Task: estimate the LAK on r²SCAN geometries result for an O atom (bonded to 1 In, 1 Ga and 1 Zn; 2.73 Å from the defect) at an O vacancy (charge 0; the missing O was bonded to 1 In, 1 Ga and 2 Zn; nearest metals Ga at 1.5 Å, Zn at 1.5 Å, In at 2.2 Å, Zn at 2.5 Å and Zn at 3.6 Å) in non-crystalline InGaZnO$_4$ formed by cooling at 3 kelvin per picosecond (remark: such values missed their lab check; a learned potential made the glass).
Answer: C_Q (e²qQ/h) of ¹⁷O 5.46 MHz

Q: What does optB88-vdW//r²SCAN+rVV10 give for the reaction O-H* + MoCl5 → O-MoCl4* + HCl at a full inhibitor layer of pinacolborane (bound by HBpin + H* → BC6H12O2* + H2; 2.8 per nm²) on a-SiO$_2$ (4.1 OH/nm²) (1.45 nm² supercell) (remark: not checked against measurements; one patch of a glass that a learned potential made; the reference layer relaxed to a lower form; the slab has a lower form)?
A: The energy of the transition state with respect to the separated reactants is 1.59 eV, the reaction barrier from the adsorbed state is 2.45 eV, the ΔE‡ shift of the TS level by the inhibitor (inhibited − uninhibited, best site on each) is 2.21 eV, the reaction energy to the adsorbed products, relative to the separated reactants is 1.32 eV and the E(separated products) − E(separated reactants) is 1.52 eV.